[r2SCAN meta-GGA] NbAs (niobium arsenide) in I4₁md, isolated 0.68 nm thick (112) slab, 6-atomic-layer slab, asymmetric termination, ordered O adsorption on the Nb-terminated top side at a coverage of 3.2 × 10¹⁴ atoms/cm² (remark: magnetic here, unlike the bulk, perhaps spuriously; functionals differ widely on its moments): electronic density of states D(EF) per atom of the conducting material = 0.110 states/(eV atom)
[PBEsol ΔSCF on r2SCAN+rVV10 geometries] clean (110) surface of tungsten, surface W atom (bonded to 10 W, and to O of the adsorbate; level with the adsorbate-free surface's top heavy atom; one of 3 alike) beside intact adsorbed OH, coverage 0.88 × 10¹⁴ cm⁻² (remark: its lab check passed, but had no case like this): W 4f7/2 BE (vs. EF, one-point calibration to experiment) = 31.37 eV, W 4f7/2 CLS relative to the substrate component = -0.02 eV
[harmonic transition-state theory on rev-vdW-DF2] reaction CoCp(CO)2* → Co(CO)2* + (Cp)* on Si-terminated CoSi2(111) precovered with 16.1 Si per nm², simulation cell of 1.49 nm² in the surface plane (remark: this method missed its lab check on clean surfaces' barriers; DFT didn't follow the whole path; may be too fast, as any rise to the separated fragments isn't counted): log10 kf(200 °C) in s⁻¹ = 9.3, log10 kf(300 °C) in s⁻¹ = 9.9, log10 kf(400 °C) in s⁻¹ = 10.3, log10 of the reaction probability per incident gas molecule at 300 °C = -1.1
[HSE06 (partly with r2SCAN force constants) + T-matrix and Boltzmann transport] rutile germanium dioxide in P4₂/mnm, B interstitial (Bᵢ), q = +3, n_def = 1 × 10²⁰ cm⁻³, no scattering by free carriers (remark: the same calculation in r2SCAN missed its lab check on dopants that give free carriers; the defect's scattering is probably a little low): average inverse relaxation time for phonon-defect scattering at 1.5 THz = 0.82 ns⁻¹, average inverse relaxation time for phonon-defect scattering at 2 THz = 2.7 ns⁻¹, average inverse relaxation time for phonon-defect scattering at 3 THz = 17 ns⁻¹, average inverse relaxation time for phonon-defect scattering at 4 THz = 80 ns⁻¹, average inverse relaxation time for phonon-defect scattering at 6 THz = 110 ns⁻¹, average inverse relaxation time for phonon-defect scattering at 8 THz = 130 ns⁻¹
[r2SCAN+rVV10//rev-vdW-DF2] cyclo[CCCHCH(O)CH](ads) → CHCCCHCHO(ads) on Rh(100) (remark: not checked against measurements): reaction energy at infinite separation of the adsorbed species = -0.70 eV
[DD-r2SCAN] low quartz (silica), Al–C complex (AlSi–CSi), lowest-energy structure taken separately for each charge (remark: not checked against measurements): (+/0) charge transition level above the VBM = 2.15 eV, rate of change with pressure of ET − EV for the (+1/0) level = 21 meV/GPa, pressure coefficient of EC − ε(+1/0) = 108 meV/GPa
[HSE06 ΔSCF on r2SCAN+rVV10 geometries] bare Cu₂O(111) surface, O atom (bonded to H and C; donating 2 H bonds to O) of intact adsorbed acetylacetone (enol), coverage 0.81 × 10¹⁴ cm⁻² (remark: its lab check passed, but had no case like this; another termination may be more stable; the surface is metastable, as it has a lower form; includes a rearrangement of the slab; less sure, as electrons probably drifted into a level that the hole pulls down): O 1s core-level binding energy (CLBE, from the surface's pre-adsorption vacuum level, aligned to one measured peak) = 538.75 eV, O 1s CLS relative to the substrate component = 3.08 eV
[PBEsol ΔSCF on r2SCAN+rVV10 geometries] surface-fluorinated (-111)-oriented monoclinic HfO₂ (fluorine areal density 18.3 nm⁻²), Si atom (bonded to 3 H and N) of intact adsorbed SiH3(NiPr2), coverage 0.76 × 10¹⁴ cm⁻² (remark: its lab check passed, but had no case like this; the surface is metastable, as it has a lower form; a bond of the surface opens): Si 2p3/2 core-level binding energy (CLBE, from the surface's pre-adsorption vacuum level, aligned to one measured peak) = 106.74 eV
[optB88-vdW on rev-vdW-DF2 geometries] bare RuAl(110), ordered monolayer of the phosphonic acid C12H24F3O3P (R-PO(OH)2 → RPO3H* + ½ H2, R = 12,12,12-trifluorododecyl) (remark: this kind of calculation missed its lab check; r2SCAN+rVV10's magnetism here may be an artefact): packing density with the lower energy per molecule (3.19 vs. 3.99) = 3.19 molecules/nm²
[BEEF-vdW on rev-vdW-DF2 geometries] bare rutile TiO₂(110), ordered monolayer of the carboxylic acid C12H22O2 (R-COOH → RCOO* + H*, R = undec-10-enyl, H* on a surface anion), 1-molecule cell, 2.61 molecules/nm² (remark: not checked against measurements; sensitive to the slab's thickness): average reaction energy per adsorbate (uncoated surface and gas as reference, negative = favourable) = -1.90 eV
[HSE06 hybrid DFT] hexagonal lanthanum oxide in P-3m1, N–Y complex (NO–YLa), charge 0, spin 1/2, on the O site with 6 La at a mean 2.73 Å, about Cs symmetry, nucleus: La with 6 O at 2.36 to 2.76 Å and 1 N at 2.77 Å, 2.77 Å from the atom with the most spin, mean of 2 alike (remark: the isotropic part lacks core polarization): smallest-magnitude principal value of the ¹³⁹La hyperfine tensor = -0.81 MHz, intermediate-magnitude principal value of the HFC tensor A(¹³⁹La) = 0.82 MHz, lanthanum-139 principal hyperfine constant Azz (largest in magnitude) = 33.6 MHz
[r2SCAN+rVV10] Si0.5Ge0.5(100)-(2×1), with one F on each dimer atom, etch step (*Ge)(*Si)GeF2 + H(g) → (*Ge)GeHF2 + *Si• (H• breaking the Ge-Si back bond, from the Ge side; once the site has reacted with 1 F2), at a site with one Ge that starts bonded to F at 1.72, F at 1.78, Si at 2.40 and Ge at 2.43 Å, whose 2.40 Å bond breaks, 1.22 nm² cell (remark: its k-points omit Γ, so the gap may be too wide; one random arrangement of the alloy): calculated band gap of the thin slab before the reaction step, including surface states = 1.49 eV
[transition-state theory with Eckart tunneling on ωB97M-V//ωB97X-D3(BJ)] gas-phase formation of Ta(CH₃)₃(NH₂)₂ and HCl from Ta(CH₃)₃(NH₂)Cl and NH₃ by protonolysis (remark: this method missed its lab check on rates; a lower saddle may exist): base-10 logarithm of the limiting high-pressure rate constant k∞ in cm³ molecule⁻¹ s⁻¹ at 100 °C = -23.4, base-10 logarithm of the limiting high-pressure rate constant k∞ in cm³ molecule⁻¹ s⁻¹ at 200 °C = -21.3, base-10 logarithm of the limiting high-pressure rate constant k∞ in cm³ molecule⁻¹ s⁻¹ at 300 °C = -19.9, base-10 logarithm of the limiting high-pressure rate constant k∞ in cm³ molecule⁻¹ s⁻¹ at 400 °C = -18.9
[B2GP-PLYP-D3(BJ)//ωB97X-D3(BJ)] gas-phase dissociative ionization e⁻ + LaCl2(NHtBu) → LaCl(NHtBu)⁺ + Cl + 2 e⁻ (remark: not checked against measurements): minimum energy thermochemically required for the reaction at 0 K = 10.41 eV
[HSE06 hybrid DFT] B-Nb2O5 in C2/c, Au on Nb's site: distance between Au and its nearest neighbor O in the 0 charge state = 1.95 Å, off-centre displacement of the Au atom at charge 0 = 0.23 Å, distance between Au and its nearest neighbor O in the -2 charge state = 1.96 Å, off-centre displacement of the Au atom at charge -2 = 0.19 Å, distance between Au and its nearest neighbor O in the -3 charge state = 2.07 Å, off-centre displacement of the Au atom at charge -3 = 0.12 Å
[DD-RSH-CAM] zinc-blende GaSb in F-43m, interstitial Au: distance between Au and its nearest neighbor Ga in the +1 charge state = 2.59 Å, distance between Au and its nearest neighbor Ga in the 0 charge state = 2.66 Å, distance between Au and its nearest neighbor Ga in the -1 charge state = 2.65 Å
[rev-vdW-DF2] overall reaction Ti(C₆H₆)₂(g) + 2 SiH₃Cl(g) = TiSi₂(s) + 2 C₆H₆(g) + 2 H₂(g) + 2 HCl(g) (remark: this method missed its lab check, putting depositions too far uphill): ΔEel for the reaction = -0.45 eV, reaction Gibbs energy at 200 °C with all gaseous species at partial pressures of 1 bar = -2.15 eV, reaction Gibbs energy at 300 °C with all gaseous species at partial pressures of 1 bar = -2.49 eV, reaction Gibbs energy at 400 °C with all gaseous species at partial pressures of 1 bar = -2.82 eV
[PBEsol ΔSCF on HSE06 geometries] amorphous HfO₂ on an amorphous InGaZn₄O₇ substrate, O atom (bonded to 1 In at 2.08 Å and 2 Hf at 2.08 to 2.21 Å; 1.0 Å into the amorphous HfO2 from the interface) in a stack (remark: atoms' shifts narrowly missed their lab check; one small model of the interface): O 1s chemical shift from the average binding energy in the bulk-like region of the amorphous HfO₂ = -0.25 eV, initial-state (IS) term of the O 1s core-level shift (CLS) with the mean line inside the amorphous HfO₂ taken as zero = -0.08 eV, O 1s final-state shift vs. the mean BE inside the a-HfO₂ layer = -0.17 eV
[HSE06 ΔSCF on r2SCAN+rVV10 geometries] bare MgO(100) surface, O atom (bonded to C; O-C 1.14 Å; one of 2 alike) of intact adsorbed Mo(CO)6, coverage 0.71 × 10¹⁴ cm⁻² (remark: its lab check passed, but had no case like this; a bond of the surface opens): O 1s core-level binding energy (CLBE, from the surface's pre-adsorption vacuum level, aligned to one measured peak) = 538.01 eV, O 1s CLS relative to the substrate component = 4.31 eV
[PBEsol on HSE06 geometries] B4 zinc oxide, Rh-for-Zn substitution (RhZn), charge +1, spin 1, about C3v symmetry, nucleus: Zn with 4 O at 1.94 to 2.01 Å, 2.99 Å from the atom with the most spin, mean of 3 alike: zinc-67 nuclear quadrupole coupling constant (NQCC) = 20.2 MHz, Voronoi spin population of the atom = 0.001 electrons
[ωB97M-V/SMD//B3LYP-D4] first transition state in the aqueous cleavage of the Si-O bond of SiF3-OZr(OH)3 (a cluster model of a silicate of Zr) by water, 3 further explicit waters, in pure water, associative path; at this point: Si-O forms and H transfer: Si–O(leaving group) Wiberg bond index = 0.81, intrinsic atomic orbital (IAO) charge on the Si center = 2.00 e, net atomic charge of the leaving O from IAO population analysis = -0.99 e, forming-bond Si–O Wiberg index = 0.41
[r2SCAN on HSE06 geometries] beta-silicon nitride, Mg–P complex (MgSi–PSi), charge +1, spin 1, about C1 symmetry, nucleus: N with 2 Si at 1.72 to 1.74 Å and 1 Mg at 1.98 Å, 3.17 Å from the atom with the most spin: ¹⁴N quadrupole coupling constant e²qQ/h = 3.06 MHz, Voronoi spin population of the atom = 0.509 electrons
[LAK] C_O substitutional defect in an Ru(0001)/amorphous HfO₂/Ru(0001) metal-insulator-metal stack, in a-HfO₂, 9.2 Å from the outermost atomic plane of the electrode at interface 1, coordinated by 3 Hf, 10.5×10¹³ cm⁻² (remark: one site in one model; includes a wider rearrangement of the stack; a lone defect's would differ; far spins add noise; not checked against measurements): defect formation energy (DFE) at the electrode's EF, w.r.t. C(graphite) and molecular O₂ = 7.36 eV
[r2SCAN meta-GGA] a-In–Ga–Zn–O with cation ratio In:Ga:Zn = 2:1:2, O atom (bonded to 3 In and 1 Zn; 3.82 Å from the defect) at an O vacancy (charge 0; the missing O was bonded to 3 In and 1 Zn; nearest metals In at 1.7 Å, Zn at 1.8 Å, In at 2.1 Å, In at 2.6 Å and Zn at 3.5 Å) (remark: not checked against measurements; a learned potential made the glass; with the core hole its sign may differ): initial-state contribution to the O 1s binding energy shift from the average over O atoms in the defect-free film = 0.52 eV, O 1s binding energy shift in the initial-state approximation, relative to the same atom without the defect = 0.09 eV